First-principles data

Crystal & System & Theory & Remark & Result \\
\hline
am-InGaZnO$_4$ & O atom (bonded to 2 In and 1 Zn; to 2 In and 2 Zn without the defect; 1.79 Å from the defect) at an O vacancy (charge 0; the missing O was bonded to 3 In and 1 Ga; nearest metals In at 1.9 Å, In at 2.0 Å, In at 2.5 Å, Ga at 2.5 Å and Ga at 2.9 Å) & LAK on r2SCAN geometries & such values missed their lab check; a learned potential made the glass & ¹⁷O NMR quadrupolar coupling parameter C_Q 3.84 MHz \\
amorphous 4:2:3 indium-gallium-zinc oxide & O atom (bonded to 3 In and 1 Zn; 2.63 Å from the defect) at interstitial H (charge -1; as H on metal; nearest metals In at 1.9 Å, In at 1.9 Å, Ga at 2.8 Å, Ga at 2.9 Å and In at 3.2 Å) & LAK on r2SCAN geometries & such values missed their lab check; a learned potential made the glass; usually not the lowest form at this charge & ¹⁷O NMR quadrupolar coupling parameter C_Q -1.62 MHz \\
amorphous 2:1:2 indium-gallium-zinc oxide & O atom (bonded to 1 In and 2 Zn; 3.11 Å from the defect) at an O vacancy holding one H (charge +1; as H on metal; the missing O was bonded to 3 In; nearest metals In at 2.1 Å, In at 2.1 Å, In at 2.6 Å, In at 3.3 Å and Zn at 3.5 Å) & LAK on r2SCAN geometries & such values missed their lab check; a learned potential made the glass & ¹⁷O NMR quadrupolar coupling parameter C_Q 4.44 MHz \\
amorphous 2:1:1 indium-gallium-zinc oxide & O atom (bonded to 1 In and 2 Ga at 1.82 to 2.21 Å), no defects, quench #1 & DFT-r2SCAN & such values missed their lab check; a learned potential made the glass & ¹⁷O NMR quadrupolar coupling parameter C_Q 5.10 MHz; asymmetry parameter of the nuclear quadrupole interaction 0.59 \\